Ir(001) on LaOBr(001) (matlockite structure) by r2SCAN+rVV10 (remark: this method failed a lab check: a work of adhesion's change between two substrates) -> reversible work per unit area to separate the interface into two free surfaces 0.72 J/m2, work of adhesion (capped at twice the metal surface energy) 0.72 J/m2, wetting angle 143 degrees
Pm-3m TaIr3(110) on P63/mmc AgAlO2(10-10) by r2SCAN+rVV10 (remark: this method failed a lab check: work of separation) -> work per unit area to separate the interface into two free surfaces 2.17 J/m2
TiAl(101)/Ti-ended TiB₂(0001) (aluminium diboride structure) stack by r2SCAN+rVV10 -> reversible work per unit area to separate the interface into two free surfaces 4.33 J/m2, work of adhesion (capped at twice the metal surface energy) 4.09 J/m2, wetting angle 0 degrees, equilibrium interfacial distance d0 2.40 Å
trigonal Ta₂C(0001)/hexagonal MoTe₂(0001) junction by r2SCAN+rVV10 (remark: this method failed a lab check: work of separation) -> work per unit area to separate the interface into two free surfaces 1.71 J/m2